Simulation summary

Si(111), with one H on each top Si atom, etch step (*Si)3Si• + CF4(g) → (*Si)3SiF + CF3(g) (the dangling bond taking F from CF4), 1.15 nm² cell by HSE06-D3(BJ)//r²SCAN+rVV10 with a CCSD(T) cluster correction (remark: not checked against measurements) → adsorption energy before reaction (negative if bound) -0.11 eV, reaction energy (from the separated reactants to the separated products) -0.22 eV, reaction energy (from the separated reactants to the adsorbed products, before desorption) -0.36 eV, desorption energy of the gaseous product 0.14 eV